Calculated properties

## Co-Pt-Cu compound Co₃Pt₂Cu₃ (#99)
PET-OMat-S (machine-learned potential) results
remark: without LO-TO splitting
ω_max(Γ): 244 cm^-1

## CsCl-type HgLa (#221)
r²SCAN results
DOS within ~0.2 eV of EF: 1.341 states/eV per atom
mean Fermi speed: 3.260 10⁵ m/s

## scandium indium nitride Sc₃InN₄ (#166)
PBE results
harmonic average of the effective mass of holes over crystal directions: 0.405 m0
G_VRH: 123.1 GPa
isotropic Young's modulus in the Voigt–Reuss–Hill (VRH) scheme: 303.6 GPa
c11: 383.6 GPa
c12: 102.5 GPa

## Sn3P2S3 (P-62m)
PET-OMat-S (machine-learned potential) results
formation energy: 0.25 eV/atom

## strontium magnesium oxide SrMgO₂ (#123)
PBE0@PBE results
calculated min. direct gap: 4.234 eV

## BaFCl (#129)
optB88-vdW results
lowest Γ-point phonon frequency excluding acoustic modes (imaginary reported as negative): 80.90 cm^-1

## In₂PCl (#160)
PET-OMAD-S+D3(BJ) (machine-learned potential) results
c44: 9.41 GPa
polycrystalline Poisson's ratio ν (Hill average): 0.333

## FeO (I-4m2)
LDA results
calculated energy gap: 0.00 eV

## sodium cadmium bromide Na₆CdBr₈ (#225)
PBE+D3 results
incompressibility: 18 GPa

## Pb2SnTiO6 (Fm-3m), -2.25% biaxial strain in the (001) plane
PBEsol results
conduction-band effective mass: 0.26 m0

## MoSSe, ultrathin sheet, ε_biax = +1% in plane
PBEsol results
electron affinity χ: 4.14 eV

## Mo-Ag compound MoAg (#65), +0.8% isotropic strain within the (001) plane
PBEsol results
mean atomic volume: 15.9 A^3/atom

## niobium molybdenum telluride NbMoTe₄, ultrathin sheet
LDA results
work function φ: 5.23 eV

## tantalum telluride TaTe₂, ultrathin sheet, ε_biax = +3% in plane
r²SCAN results
lowest Γ-point phonon frequency excluding acoustic modes (imaginary reported as negative): 93.24 cm^-1

## Ni-Cu compound NiCu₇ (#65), at p = 8 GPa
PBE results
mean atomic volume: 11.3 A^3/atom

## Al3As2Sb (I-4m2)
PBEsol results
calculated min. direct gap: 1.138 eV